At the r²SCAN+rVV10 level, Pd₅GeSb (P6₃, no. 173) shows a formation energy of -0.46 eV/atom.
At the DFT-r2SCAN level, HfMn₂Al₅ (I4/mmm, no. 139) shows a formation energy of -0.39 eV/atom.